First-principles data

Within optB88-vdW//r²SCAN+rVV10, the reaction MoF6 → MoF5* + F* at a full inhibitor layer of trimethoxy(propyl)silane (bound by Si(nPr)(OMe)3 → SiC5H13O2* + CH2O* + ½ H2; 2.0 per nm²), less one molecule per cell, on bare tungsten(110) (slab cell with a surface area of 1.48 nm²) (remark: not checked against measurements; from a constrained structure, not a true saddle; other bonds change too; the reference layer relaxed to a lower form) is found to have a transition-state energy (relative to the separated reactants) of -3.57 eV, an activation barrier (from the adsorbed state) of 0.04 eV and a shift of the transition-state energy by the inhibitor (inhibited less uninhibited surface, each at its best site) of -0.87 eV.
Within HSE06-D3(BJ)//r²SCAN+rVV10, the reaction [C2H3O2]* + Ru(EtCp)2 → EtCp* + [C2H3O2]Ru(EtCp) (Ru(EtCp)2 = bis(ethylcyclopentadienyl)ruthenium) at a full inhibitor layer of acetic acid (bound by AcOH + OH* → C2H3O2* + H2O; 0.7 per nm²) on amorphous SiO<sub>2</sub> with a methylated surface, used as a model of SiOCH, having 2.8 Si-CH<sub>3</sub> and 1.4 OH per square nanometer (slab cell with a surface area of 1.45 nm²) (remark: not checked against measurements; a higher saddle may lie on the way; from a constrained structure, not a true saddle; one patch of a glass that a learned potential made; the slab may have a lower form) is found to have a transition-state energy (relative to the separated reactants) of 2.52 eV and an activation barrier (from the adsorbed state) of 3.32 eV.
The reaction Hf(NMe2)4 → C8H23HfN4* + H* (by C-H scission; Hf(NMe2)4 = tetrakis(dimethylamido)hafnium) at a full inhibitor layer of butylamine (bound by BuNH2 → C4H10N* + ½ H2; 2.5 per nm²) on bare Ru(0001) (1.57 nm² cell) was studied in r²SCAN+rVV10 (remark: not checked against measurements), where its transition-state energy (relative to the separated reactants) equals 0.14 eV, its activation barrier (from the adsorbed state) equals 1.14 eV, its shift of the transition-state energy by the inhibitor (inhibited less uninhibited surface, each at its best site) equals 3.71 eV and its reaction energy (from the separated reactants to the adsorbed products) equals -0.68 eV.
The reaction [C2H3O2]* + RuCp2 → C5H5* + [C2H3O2]Ru(C5H5) (RuCp2 = bis(cyclopentadienyl)ruthenium) at a full inhibitor layer of acetic acid (bound by AcOH + NH2* → C2H3O2* + NH3; 4.3 per nm²) on amorphous Si<sub>3</sub>N<sub>4</sub> surface with 4.3 NH<sub>2</sub> nm⁻² and 4.3 NH nm⁻² (slab cell with a surface area of 1.16 nm²) was studied in optB88-vdW//r²SCAN+rVV10 (remark: not checked against measurements; from a constrained structure, not a true saddle; its edge-sharing tetrahedra may be unusually reactive; one patch of a glass that a learned potential made; the slab has a lower form), where its transition-state energy (relative to the separated reactants) equals 3.85 eV and its activation barrier (from the adsorbed state) equals 4.79 eV.